{"compound": "In3Se4", "space_group": "R-3m", "system": "Re substituting for In (3-fold site), 1 in 12", "method": "LDA", "remark": "doubtful: the smearing may have much effect on the result", "total spin magnetic moment of the cell [Bohr magnetons]": 0.004, "highest spin moment of any atom [Bohr magnetons]": 0.002}
{"compound": "As2In7P2Sb3", "space_group": "R3m, #160", "method": "LDA", "remark": "doubtful: it includes the strain energy of another functional's geometry", "enthalpy of formation [eV per atom]": -0.1}
{"compound": "AlB2-type HfB2", "space_group": "P6/mmm", "system": "(10-11) surface, 10.6 Å film", "method": "r2SCAN", "average DOS within approximately ±0.2 eV of the Fermi level [states/eV per atom]": 0.234}
{"compound": "MgLa2P2", "space_group": "P4/mbm", "system": "(101) surface, 10.6 Å film", "method": "HSE06", "EA [eV]": 3.0}
{"compound": "AlCu2GaSc4", "space_group": "R-3m, #166", "method": "rev-vdW-DF2", "average DOS within approximately ±0.4 eV of the Fermi level [states/eV per atom]": 0.759}
{"compound": "Bi3SeTe2", "space_group": "P-3m1, #164", "system": "neutral selenium-site vacancy, 36-site supercell", "method": "r²SCAN+rVV10", "average outward breathing displacement of the defect's nearest neighbours [Å]": -0.108, "maximum displacement of a host atom from its unrelaxed position [Å]": 0.167}
{"compound": "ordered Sn0.75Ge0.25Te", "space_group": "Amm2, #38", "method": "revTPSS", "remark": "doubtful: it includes the strain energy of another functional's geometry", "enthalpy of formation [eV per atom]": -0.2}
{"compound": "HfSe6TaTi", "space_group": "P3m1, #156", "method": "r²SCAN+rVV10+SOC", "average DOS within approximately ±0.4 eV of the Fermi level [states/eV per atom]": 0.326}
{"compound": "Mg5Sn2", "space_group": "Ibam, #72", "method": "HSE06", "remark": "doubtful: it includes the strain energy of another functional's geometry", "enthalpy of formation [eV per atom]": -0.1}
{"compound": "(010) Ni2PPd surface", "space_group": "Cmcm, #63", "system": "8.3 Å thick", "method": "r2SCAN", "mean distance to the closest neighbouring atom [Å]": 2.256, "film thickness (nucleus to nucleus) [Å]": 7.197, "shortest interatomic distance d_min [Å]": 2.173}
{"compound": "TaVB4", "space_group": "P6/mmm", "method": "r2SCAN", "average DOS within approximately ±0.2 eV of the Fermi level [states/eV per atom]": 0.374}
{"compound": "In2TeSe", "space_group": "P2/m", "method": "vdW-DF2", "bulk modulus [GPa]": 18}